Simulation summary

DFT (LDA) gives Ti2ZrMoS8 (titanium zirconium molybdenum sulfide) (P2/m) a net magnetic moment μ of 0.00 μB per atom.
SevenNet-l3i5 (machine-learned potential) gives Mn2PdIn intermetallic (F-43m) a Voigt–Reuss–Hill shear modulus of 19.20 GPa, an isotropic Young's modulus in the Voigt–Reuss–Hill (VRH) scheme of 54.40 GPa, an elastic constant C11 of 109.5 GPa, an elastic constant C12 of 109.0 GPa, an elastic constant C44 of 62.66 GPa and a ν_VRH of 0.417.
DFT (r2SCAN) gives LuRu intermetallic (Pm-3m) a bulk elastic modulus of 137 GPa.
HSE06+D3 predicts that carbon ditelluride (Pbcn) (remark: doubtful) has an effective mass of electrons of 0.74 m₀.
SevenNet-0 (machine-learned potential) gives ordered In0.625Ga0.375P0.5As0.5 (Cm) ((010) in-plane biaxial strain of +1.5%) a ΔE vs. the undeformed cell of 3.440 meV atom⁻¹ and an average in-plane stress (σxx + σyy)/2 (tensile > 0) of 1.437 GPa.
HSE06+D3 predicts that C3H5N9 (P-1) ((001) in-plane biaxial strain of +1.5%) has a calculated minimum vertical band gap of 4.805 eV, a ΔE vs. the undeformed cell of 0.280 meV atom⁻¹ and an average in-plane stress (σxx + σyy)/2 (tensile > 0) of 0.565 GPa.
DFT (r2SCAN) predicts that Rh2Pt5 intermetallic (C2/m) (uniaxial strain ε = +2% along [100]) has a volume per atom of 15.0 Å3/atom.
r2SCAN+D3(BJ) predicts that ZrSn2Te6 (zirconium tin telluride) (P-3m1) (remark: doubtful: two programs disagree under rev-vdW-DF2) has a c-axis lattice parameter of 20.16 Å.